DFT results

With r²SCAN+rVV10, we obtain for CoPt$_{2}$Te$_{6}$ in C2/m an orbital-resolved DOS at E$_{F}$ for Co 3d (eV⁻¹ per Co atom) of 0.29, an orbital-resolved DOS at E$_{F}$ for Pt 5d (eV⁻¹ per Pt atom) of 0.078, an orbital-resolved DOS at E$_{F}$ for Te 5s (eV⁻¹ per Te atom) of 0.004 and an orbital-resolved DOS at E$_{F}$ for Te 5p (eV⁻¹ per Te atom) of 0.39.

Calculations on CaAg2InF8 in P2/m with r2SCAN meta-GGA yield an orbital-resolved DOS at E$_{F}$ for Ag 4d (eV⁻¹ per Ag atom) of 1.04, an orbital-resolved DOS at E$_{F}$ for Ca 3d (eV⁻¹ per Ca atom) of 0.008, an orbital-resolved DOS at E$_{F}$ for In 5s (eV⁻¹ per In atom) of 0.002, an orbital-resolved DOS at E$_{F}$ for In 5p (eV⁻¹ per In atom) of 0.006 and an orbital-resolved DOS at E$_{F}$ for F 2p (eV⁻¹ per F atom) of 0.10.

Calculations on CaNiGa$_{3}$ in Cmcm with r2SCAN meta-GGA yield an orbital-resolved DOS at E$_{F}$ for Ca 3d (eV⁻¹ per Ca atom) of 0.23, an orbital-resolved DOS at E$_{F}$ for Ni 3d (eV⁻¹ per Ni atom) of 0.37, an orbital-resolved DOS at E$_{F}$ for Ga 4s (eV⁻¹ per Ga atom) of 0.032 and an orbital-resolved DOS at E$_{F}$ for Ga 4p (eV⁻¹ per Ga atom) of 0.21.

Calculations on Sc$_{3}$RuC$_{4}$ in Immm with r2SCAN meta-GGA yield an orbital-resolved DOS at E$_{F}$ for Sc 3d (eV⁻¹ per Sc atom) of 0.28, an orbital-resolved DOS at E$_{F}$ for Ru 4d (eV⁻¹ per Ru atom) of 0.68 and an orbital-resolved DOS at E$_{F}$ for C 2p (eV⁻¹ per C atom) of 0.23.